First-principles data

| Formula | Space group | Case | Method | Result |
|---|---|---|---|---|
| BaCaZn4As4 | Cmmm | - | r2SCAN | calculated E$_g$ (direct) 0.755 eV |
| rhombohedral H$_6$SeSBr$_2$ | R3m, no. 160 | (0001)-plane biaxial strain: +0.5% | rev-vdW-DF2 | strain energy E$_s$ 0.063 meV atom⁻¹; mean in-plane stress σ$_∥$ (positive = tensile) 0.154 GPa |
| Ga7PAs4Sb2 | R3m | - | BEEF-vdW | ΔH$_f$ -0.27 eV per atom |
| Ta3TiC2Si2 | P3m1 | - | r2SCAN | bulk modulus B 216 GPa |